First-principles data

## Hf3Mn2Ga (P4/mmm)
r²SCAN results
volume per atom: 16.5 Å³/atom

## Ca3Ag4Ge4 (Immm)
r²SCAN results
bulk modulus B: 68 GPa

## Y4NiGa3 (Pmm2)
r²SCAN results
calculated bandgap: 0.00 eV

## CoV(PO4)2 (P21/m)
r2SCAN+U shifted to the HSE06 gap results
long-wavelength refractive index: 1.93
high-frequency relative permittivity: 3.74
n at 589 nm: 2.04
birefringence in the long-wavelength limit: 0.250
double refraction for 589 nm light: 0.322
direct optical absorption onset E_onset at 1 μm⁻¹: 2.52 eV

## LaMg4Ag (P-62m)
r²SCAN results
resistivity–mean free path product along the worst axis: 38.1 ×10⁻¹⁶ Ω m²

## La6Sn2CO (Fm-3m)
r²SCAN results
number of electrons in occupied 5p states per Sn atom: 3.0
centre of gravity of the occupied Sn 5p states with respect to the Fermi energy: -1.99 eV
number of electrons in occupied 2p states per C atom: 3.0
centre of gravity of the occupied C 2p states with respect to the Fermi energy: -2.05 eV
number of electrons in occupied 2p states per O atom: 4.7
centre of gravity of the occupied O 2p states with respect to the Fermi energy: -5.22 eV

## KGa2UCl8 (P2/m)
r2SCAN+rVV10 results
volume per atom: 31.8 Å³/atom

## NaSn2VCl8 (P2/m)
HSE results
largest unsigned sphere-projected magnetic moment among vanadium sites: 1.74 Bohr magnetons